Computed values

amorphous SiO₂ surface carrying 4.1 × 10¹⁴ OH/cm², band of the C-C stretch of CH3 bonded to C (mixed with the rock of CH3 bonded to C; N-C stretch of CH3 bonded to N; the higher in wavenumber of 2 such; one mode per cell) at the reacting site after the step (O)2Hf(NEtMe)2* + H2O → (O)2Hf(NEtMe)(OH)* + HNEtMe (earlier: Hf(NEtMe)4 binds at O-H and loses NEtMe as HNEtMe, then the grafted group loses NEtMe as HNEtMe to another O-H), supercell cross-section 1.5 nm²
functional: rev-vdW-DF2
remark: one small patch, and a learned potential made the glass; the product may have lower forms
mean bond distance of the stretching bonds: 1.529 Å